the reaction Al(CH3)3* + RhCl(CO)2* → Al(CH3)3Cl* + Rh(CO)2* on Rh(111) by harmonic transition-state theory on RPBE//rev-vdW-DF2 (remark: only an estimate, as no saddle converged) -> log10(kf/s⁻¹) at 200 °C, per site at unit coverages 1.4, log10(kf/s⁻¹) at 300 °C, per site at unit coverages 3.0, log10(kf/s⁻¹) at 400 °C, per site at unit coverages 4.2
surface reaction Si₂H₆* + Br* → SiH₃SiH₂* + HBr* on the Si-terminated Mo₃Si(110) surface by harmonic transition-state theory on rev-vdW-DF2 (remark: this method missed its lab check on barriers; an adsorbate has partly split) -> log10(kf/s⁻¹) at 200 °C, per site at unit coverages 3.7, log10(kf/s⁻¹) at 300 °C, per site at unit coverages 5.6, log10(kf/s⁻¹) at 400 °C, per site at unit coverages 6.9, base-10 logarithm of the per-site reverse rate constant in s⁻¹ at 300 °C and unit coverages 10.0
decomposition of surface-bound cyclo[CH(SiH₂)CHCHCHCH] to surface cyclopentadienyl and surface SiH₂ on CoSi(100) terminated by both Co and Si by harmonic transition-state theory on rev-vdW-DF2 (remark: this method missed its lab check on barriers) -> log10 k_fwd (s⁻¹) at 200 °C 5.2, log10 k_fwd (s⁻¹) at 300 °C 6.7, log10 k_fwd (s⁻¹) at 400 °C 7.8, base-10 logarithm of the per-site reverse rate constant in s⁻¹ at 300 °C and unit coverages 9.2
ring opening of adsorbed cyclo[CCHCH(O)CHCHCH] to CHCCHCHCHCHO* on Ru(0001) by harmonic transition-state theory on optB88-vdW//rev-vdW-DF2 (remark: the same calculation in rev-vdW-DF2 missed its lab check on barriers) -> log10 k_fwd (s⁻¹) at 200 °C 5.3, log10 k_fwd (s⁻¹) at 300 °C 6.8, log10 k_fwd (s⁻¹) at 400 °C 7.9, log10(k_rev/s⁻¹) at 300 °C 0.6
surface reaction BHF₂_ads → BHF_ads + F_ads on single-crystal Mo(111) by harmonic transition-state theory on rev-vdW-DF2 (remark: this method missed its lab check on barriers) -> log10 k_fwd (s⁻¹) at 200 °C 10.1, log10 k_fwd (s⁻¹) at 300 °C 10.6, log10 k_fwd (s⁻¹) at 400 °C 10.9, base-10 logarithm of the per-site reverse rate constant in s⁻¹ at 300 °C and unit coverages 6.8, log10 of the reactive uptake coefficient per gas-surface collision at T = 300 °C 0.0
reaction BBB(a) → B2(a) + B(a) on PtSi(011), Si termination, b < a < c axis convention by harmonic transition-state theory on r2SCAN+rVV10//rev-vdW-DF2 (remark: the same calculation in rev-vdW-DF2 missed its lab check on barriers; the surface itself rearranges) -> log10 k_fwd (s⁻¹) at 200 °C 1.6, log10 k_fwd (s⁻¹) at 300 °C 3.6, log10 k_fwd (s⁻¹) at 400 °C 5.0
decomposition of adsorbed CH₃N to adsorbed CH₂N and adsorbed H on silicon-terminated TiSi(210) (indexed with b < c < a) by harmonic transition-state theory on optB88-vdW//rev-vdW-DF2 (remark: the same calculation in rev-vdW-DF2 missed its lab check on barriers) -> log10 k_fwd (s⁻¹) at 200 °C 5.0, log10 k_fwd (s⁻¹) at 300 °C 6.3, log10 k_fwd (s⁻¹) at 400 °C 7.2, base-10 logarithm of the per-site reverse rate constant in s⁻¹ at 300 °C and unit coverages 10.7
the reaction SiHF3* → SiHF2* + F* on Ni/Si-terminated NiSi(111) by harmonic transition-state theory on optB88-vdW//rev-vdW-DF2 (remark: the same calculation in rev-vdW-DF2 missed its lab check on barriers) -> log10 k_fwd (s⁻¹) at 200 °C 2.5, log10 k_fwd (s⁻¹) at 300 °C 4.1, log10 k_fwd (s⁻¹) at 400 °C 5.3, base-10 logarithm of the per-site reverse rate constant in s⁻¹ at 300 °C and unit coverages -3.0, log10 of the reactive uptake coefficient per gas-surface collision at T = 300 °C -8.5